{"compound": "native copper oxide, modeled as Cu2O(100) with 5.6 bridging OH groups per nm², versus amorphous SiO2 with 4.1 OH groups per nm²", "system": "initial uptake of HfCl4 with no inhibitor, precursor partial pressure 10 Pa", "method": "transition-state theory on r2SCAN+rVV10 (no better than guessing on published processes)", "remark": "this method missed its lab check on sticking probabilities; first steps on ideal surfaces, not a film's selectivity; one patch of a glass that a learned potential made; the slab has a lower form; this approach missed its lab check on selectivity", "lg of the uptake rate on surface-oxidised Cu relative to that on SiO2, at 150 °C": 0.0, "lg of the uptake rate on surface-oxidised Cu relative to that on SiO2, at 250 °C": 0.0, "lg of the uptake rate on surface-oxidised Cu relative to that on SiO2, at 350 °C": 0.0}